Simulation summary

Q: What does r2SCAN+rVV10 give for CdInI3 (space group C2/m)?
A: The calculated band gap is 2.38 eV.

Task: estimate the HSE06 result for the random-alloy phase of GdxSc1−xAlO3 (x = 0.25) (space group Pnma).
Answer: calculated band gap 6.53 eV

Task: estimate the HSE06 result for a random alloy of Cu2HgSiSe1.5S2.5 (space group Pmn21).
Answer: calculated band gap 1.41 eV

Q: What does HSE06 give for the random-alloy phase of VxGe1−xO2 (x = 0.25) (space group P42/mnm)?
A: The calculated band gap is 2.81 eV.